First-principles data

1. monoclinic Hf0.5Zr0.5O2, space group P21/c, anion-doped with carbon (1.56% of anion sites) and containing 1.56% compensating oxygen vacancies, stress-free, one quasi-random Hf16Zr16CO62 cell: LDA (remark: not checked against measurements) minimum pseudocubic lattice parameter 5.080 Å, intermediate-length cell edge in the pseudocubic setting 5.156 Å, largest of the three pseudocubic cell lengths 5.249 Å
2. P21/c ZrO2 with 12.5% of the cations replaced by Sc, charge-balanced by O vacancies at 3.12% site concentration, clamped to the polar phase's (001) plane at -2% biaxial strain, in its own lowest orientation, one quasi-random Zr28Sc4O62 cell: r²SCAN (remark: not checked against measurements) minimum pseudocubic lattice parameter 4.972 Å, intermediate-length cell edge in the pseudocubic setting 5.146 Å, largest of the three pseudocubic cell lengths 5.407 Å
3. Sn-alloyed polar Pca2₁ ZrO2 with Sn on 6.25% of cation sites, clamped to the polar phase's (111) plane at 0% biaxial strain, in its own lowest orientation, one quasi-random Zr30Sn2O64 cell: r²SCAN+rVV10 (remark: not checked against measurements) minimum pseudocubic lattice parameter 5.053 Å, intermediate-length cell edge in the pseudocubic setting 5.080 Å, largest of the three pseudocubic cell lengths 5.279 Å
4. ZrO2 in the monoclinic P21/c phase, anion-codoped with N (1.56% of anion sites) and Cl (1.56% of anion sites), stress-free, Zr32O62NCl cell: r²SCAN+rVV10 (remark: not checked against measurements) minimum pseudocubic lattice parameter 5.142 Å, intermediate-length cell edge in the pseudocubic setting 5.258 Å, largest of the three pseudocubic cell lengths 5.277 Å
5. antipolar orthorhombic (Pbca) HfO2 with Al on 3.12% of the cation sites and P on 3.12% of the cation sites, stress-free, one quasi-random Hf30AlPO64 cell: LDA (remark: not checked against measurements) minimum pseudocubic lattice parameter 4.943 Å, intermediate-length cell edge in the pseudocubic setting 5.005 Å, largest of the three pseudocubic cell lengths 5.168 Å
6. antipolar Pbca-Hf0.5Zr0.5O2 with 6.25% of the host cations replaced by lutetium and 1.56% of the oxygen sites left vacant to compensate, clamped to the polar phase's (001) plane at +2% biaxial strain, in its own lowest orientation, one quasi-random Hf15Zr15Lu2O63 cell: r²SCAN+rVV10 (remark: not checked against measurements) minimum pseudocubic lattice parameter 4.949 Å, intermediate-length cell edge in the pseudocubic setting 5.152 Å, largest of the three pseudocubic cell lengths 5.360 Å
7. P21/c HfO2 with 6.25% of the cations replaced by Ba, charge-balanced by O vacancies at 3.12% site concentration, clamped to the polar phase's (111) plane at 0% biaxial strain, in its own lowest orientation, one quasi-random Hf30Ba2O62 cell: r²SCAN+rVV10 (remark: not checked against measurements; the monoclinic phase is strongly distorted) minimum pseudocubic lattice parameter 5.079 Å, intermediate-length cell edge in the pseudocubic setting 5.176 Å, largest of the three pseudocubic cell lengths 5.389 Å
8. Ce-alloyed polar Pca2₁ Hf0.5Zr0.5O2 with Ce on 12.5% of cation sites, clamped to the polar phase's (001) plane at +2% biaxial strain, in its own lowest orientation, one quasi-random Hf14Zr14Ce4O64 cell: LDA (remark: not checked against measurements) minimum pseudocubic lattice parameter 4.982 Å, intermediate-length cell edge in the pseudocubic setting 5.151 Å, largest of the three pseudocubic cell lengths 5.335 Å
9. Hf0.5Zr0.5O2, tetragonal, S.G. P42/nmc, cation sites 9.38% Sc and 9.38% V, stress-free, one quasi-random Hf13Zr13Sc3V3O64 cell: PBEsol (remark: not checked against measurements) minimum pseudocubic lattice parameter 5.025 Å, intermediate-length cell edge in the pseudocubic setting 5.073 Å, largest of the three pseudocubic cell lengths 5.182 Å
10. t-Hf0.25Zr0.75O2:Al (P42/nmc) with 12.5% Al on the cation sublattice and 3.12% charge-compensating V_O on the O sublattice, stress-free, one quasi-random Zr21Hf7Al4O62 cell: LDA (remark: not checked against measurements; the tetragonal cell is distorted, and is tetragonal only on average) minimum pseudocubic lattice parameter 4.994 Å, intermediate-length cell edge in the pseudocubic setting 5.023 Å, largest of the three pseudocubic cell lengths 5.085 Å
11. ZrO2 + 12.5 at.% Ti (cation basis), orthorhombic Pbca, antipolar, clamped to the polar phase's (001) plane at 0% biaxial strain, in its own lowest orientation, one quasi-random Zr28Ti4O64 cell: LDA (remark: not checked against measurements) minimum pseudocubic lattice parameter 4.946 Å, intermediate-length cell edge in the pseudocubic setting 4.971 Å, largest of the three pseudocubic cell lengths 5.186 Å
12. Ce-alloyed polar Pca2₁ ZrO2 with Ce on 12.5% of cation sites, clamped to the polar phase's (111) plane at -2% biaxial strain, in its own lowest orientation, one quasi-random Zr28Ce4O64 cell: r²SCAN (remark: not checked against measurements) minimum pseudocubic lattice parameter 5.103 Å, intermediate-length cell edge in the pseudocubic setting 5.130 Å, largest of the three pseudocubic cell lengths 5.272 Å